Calculations on Na$_{2}$Co(SeO$_{4}$)$_{2}$·2H$_{2}$O (space group P$\bar{1}$, #2) with a test of r2SCAN+U's magnetic order (no splitting calculated) yield a mean altermagnetic splitting in HSE06 of 0.000 eV.

Calculations on MnMo$_{2}$O$_{4}$ (space group R$\bar{3}$m, #166) with a test of r2SCAN+U's magnetic order (no splitting calculated) yield a mean altermagnetic splitting in HSE06 of 0.000 eV.

With a test of r2SCAN's magnetic order (no splitting calculated), we obtain for Cu$_{2}$O$_{3}$Pb (space group C2/c, #15) a mean altermagnetic splitting in HSE06 of 0.000 eV.

Calculations on BiCu$_{2}$NaO$_{4}$ (space group P4/nmm, #129) with a test of r2SCAN's magnetic order (no splitting calculated) yield a mean altermagnetic splitting in HSE06 of 0.000 eV.

Calculations on CuNi(SeO3)2 (space group P21/c) with a test of r2SCAN+U's magnetic order (no splitting calculated) yield a mean altermagnetic splitting in HSE06 of 0.000 eV.

Calculations on F$_{5}$NaV$_{2}$ (space group I4mm, #107) with a study of an altermagnet's splitting in HSE06 (with r2SCAN+U's k-mesh correction) (remark: from a coarse k-mesh) yield a mean altermagnetic splitting in HSE06 of 0.210 eV.

With a test of r2SCAN's magnetic order (no splitting calculated), we obtain for CuF$_{6}$FeRb (space group P1, #1) a mean altermagnetic splitting in HSE06 of 0.000 eV.

Calculations on K$_{2}$Mn$_{2}$OS$_{2}$ (space group I4/mmm, #139) with a study of an altermagnet's splitting in HSE06 (with r2SCAN+rVV10's k-mesh correction) yield a mean altermagnetic splitting in HSE06 of 0.583 eV.

Calculations on orthorhombic CaVO3 (space group Pnma) with a test of r2SCAN's magnetic order (no splitting calculated) yield a mean altermagnetic splitting in HSE06 of 0.000 eV.

With a study of an altermagnet's splitting in HSE06 (with r2SCAN's k-mesh correction), we obtain for Cl$_{3}$LiSc (space group Fddd, #70) a mean altermagnetic splitting in HSE06 of 0.123 eV.

With a test of r2SCAN+rVV10's magnetic order (no splitting calculated), we obtain for MnNb$_{2}$S$_{4}$ (space group Pnnm, #58) a mean altermagnetic splitting in HSE06 of 0.000 eV.

Calculations on Li$_{2}$Mn$_{2}$OTe$_{2}$ (space group Cmcm, #63) with a test of r2SCAN's magnetic order (no splitting calculated) yield a mean altermagnetic splitting in HSE06 of 0.000 eV.

With a test of r2SCAN+U+rVV10's magnetic order (no splitting calculated), we obtain for WCl4 (space group C2) a mean altermagnetic splitting in HSE06 of 0.000 eV.

Calculations on F$_{4}$HgMn (space group I4$_{1}$md, #109) with a study of an altermagnet's splitting in HSE06 (with r2SCAN's k-mesh correction) (remark: from a coarse k-mesh) yield a mean altermagnetic splitting in HSE06 of 0.049 eV.

With a test of r2SCAN+U's magnetic order (no splitting calculated), we obtain for CaNiPd3O8 (space group R-3m) a mean altermagnetic splitting in HSE06 of 0.000 eV.

Calculations on Mn$_{2}$PPoRb (space group I4mm, #107) with a study of an altermagnet's splitting in HSE06 (with r2SCAN's k-mesh correction) yield a mean altermagnetic splitting in HSE06 of 0.272 eV.